Computed values

alpha-magnesium silver antimonide, interstitial hydrogen atom, in the growth regime where the defect forms most readily; r²SCAN with HSE06 band edges (remark: further charges may be stable); formation energy with Fermi level at valence band top (charge +1) 1.60 eV; formation energy with Fermi level at valence band top (charge -1) 2.15 eV